With r²SCAN, we obtain for Ga at the Σ5 (310)[001] symmetric tilt grain boundary in fcc Cu (substituting on the most open Cu site, one solute atom per 0.81 nm²) (remark: this method missed its lab check) an energy of the segregated solute minus that of the solute on a substitutional site in bulk Cu of -0.15 eV.